Simulation summary

According to transition-state theory on rev-vdW-DF2//r2SCAN+rVV10, tetrakis(tert-butoxo)hafnium adsorbed on a full inhibitor layer of acetic acid (bound by AcOH → C2H3O2* + ½ H2; 6.7 per nm²), less one molecule per cell, on bare (111) face of copper (surface cell area 1.48 nm², p = 10 Pa) (remark: not checked against measurements; with estimated vibrations) has a log10 of the equilibrium fractional coverage by the intact molecule at 250 °C, ignoring reactions of -11.8.

According to HSE06 on r2SCAN+rVV10 geometries, B1-phase AlN with Gd occupying 16.7% of cation sites (cell and ions relaxed to zero stress, single Al₄₀Gd₈N₄₈ SQS cell) (remark: this method missed its lab check; 4f levels left out) has a computed electronic band gap (counting any defect levels) of 3.15 eV.

According to r2SCAN + harmonic transition-state theory, H diffusing interstitially in cubic Al₃Sc [Pm3̄m] (over-barrier hopping only) (remark: not checked against measurements) has a log₁₀ D (D in m²/s) at 100 °C of -9.0, a log₁₀ D (D in m²/s) at 400 °C of -8.0, a log₁₀ D (D in m²/s) at 800 °C of -7.5, an apparent activation energy of the diffusion coefficient at 400 °C of 0.16 eV and a log10 D0 (D0 in m²/s, T = 400 °C) of -6.8.

At the RPBE-D3//r2SCAN+rVV10 level, acetylacetone (enol) adsorbed on bare Cu2O(111) (coverage 0.81 per nm², intact) shows a ΔE_ads (negative means binding) of -1.33 eV.

At the CCSD(T)//ωB97X-D3(BJ) level, dissociative electron ionisation of an isolated ZrH₂Cl molecule into ZrHCl⁺, atomic hydrogen and 2 outgoing electrons (remark: not checked against measurements; a structure keeps a stray imaginary mode) shows a thermochemical onset at 0 K of 10.19 eV.

At the ωB97M-V//ωB97X-D3(BJ) level, the gas-phase dissociative ionization e⁻ + Zr(NH2)3(NMe2) → Zr(NH2)2(NMe2) + NH2⁺ + 2 e⁻ (remark: not checked against measurements) shows a thermochemical onset at 0 K of 15.37 eV.

At the r2SCAN+rVV10 level, a shorted capacitor of polar (Pca21) Hf0.5Zr0.5O2 (001) between W(110) electrodes (8 cation planes thick, ordered alloy, bcc W strained to fit the film, abrupt single-domain model, polarization counted from cubic fluorite, with 1/2 O added for each outermost cation at its top interface, polarized away from the top interface) (remark: not checked against measurements) shows a through-thickness electric field in the film (positive along P, negative against it) of 1.1 MV/cm.

According to RPBE//rev-vdW-DF2, the H-elimination step cyclo[CH₂CH₂CH₂CH₂CH₂CH₂CH₂CH₂]* → cyclo[CH₂CH₂CH₂CH₂CH₂CH₂CH₂CH]* + H* on an Rh(211) slab has an ETS − E(gas-phase reactant) of 1.00 eV.

According to harmonic transition-state theory on r2SCAN+rVV10//rev-vdW-DF2, the SiClF₃* → SiF₃* + Cl* step on the Ni-terminated δ-Ni₂Si(100) slab (axes b < a < c) (remark: the same calculation in rev-vdW-DF2 missed its lab check on barriers) has a log10(k1/s⁻¹), forward step, T = 200 °C of 9.1, a log10(k1/s⁻¹), forward step, T = 300 °C of 9.7, a log10(k1/s⁻¹), forward step, T = 400 °C of 10.0, a common logarithm of the rate constant of the back reaction in s⁻¹ per site, at 300 °C and unit coverages of 1.5 and a base-10 logarithm of the reactive sticking coefficient at 300 °C of -1.0.

According to rev-vdW-DF2, an ordered monolayer of the aminosilane C15H35NSi (O-H* + R-SiMe2(NMe2) → O-SiMe2R* + HNMe2, R = undecyl) on β-Si3N4(0001) with 6.0 OH and 6.0 NH per nm² (2 molecules per nm², 1 per cell) (remark: this kind of calculation missed its lab check) has a coating thickness t (highest atom of the surface before coating to highest atom of the monolayer, H ignored) of 7.9 angstrom.

At the r2SCAN+rVV10 level, S-doped wurtzite Zn₀.₆₇Mg₀.₃₃O (2.08% anion substitution) (cell and ions relaxed to zero stress, single Zn₃₂Mg₁₆O₄₇S SQS cell) (remark: not checked against measurements) shows a lattice parameter a of 3.250 angstrom and a unit-cell dimension along the c axis of 5.174 angstrom.

At the r2SCAN+rVV10 level, tetragonal P42/nmc HfO₂ with Y substituting 12.5% of the cation sites and charge-compensating vacancies on 3.12% of the O sites (cell and ions relaxed to zero stress, single Hf₂₈Y₄O₆₂ SQS cell) (remark: the tetragonal cell is distorted, and is tetragonal only on average) shows a Q_Bader(Y), mean of 2.26 e, a Q_Bader(Hf), mean of 2.73 e and a Q_Bader(O), mean of -1.38 e.